{"compound": "coincidence interface of IrAl(110) with O-terminated α-quartz SiO2(0001)", "system": "10:6 supercell match, relative rotation 0°, with the strain (1.4% and -0.6%) applied to SiO2", "method": "r2SCAN", "remark": "not checked against measurements; an idealized interface; a lower structure may exist; the partner has distorted; the bare oxygen-rich face may have a lower form", "work of cleaving inside the IrAl, leaving its interfacial layer attached [J/m²]": 3.75}